{"formula": "Cu(111) with adsorbed GaI3 and no other surface species or termination layer", "case": "molecular adsorption, coverage 1.14 nm⁻²", "xc": "rev-vdW-DF2", "remark": "partly dissociated, with a bond stretched by over 18%; at best metastable, as a reacted form is lower in r2SCAN+rVV10", "shortest bond from adsorbate I to surface Cu [angstrom]": 2.75}